- the reaction MoCl4* + SiH3* → MoCl3* + SiH3Cl* on Si-terminated hexagonal MoSi2(10-11): RPBE//rev-vdW-DF2 (remark: the surface itself rearranges; a much lower path may exist; further bonds break past the saddle) activation barrier from the separately adsorbed reactants 1.56 eV
- bare, unpassivated (0001) surface of the α polymorph of Al₂O₃, C atom (bonded to 3 F and C; one of 2 alike) of intact adsorbed hexafluoroacetylacetone (enol), coverage 0.73 per nm²: PBEsol ΔSCF on r2SCAN+rVV10 geometries (remark: not checked against measurements; at best metastable, as a reacted form is lower; a bond of the surface opens; less sure, as electrons probably drifted into a level that the hole pulls down) core-level C 1s binding-energy shift (relative to C bonded to 3 F and C in gaseous Hhfac, 1.32, 1.34, 1.35 and 1.54 Å from its heavy neighbours) -0.82 eV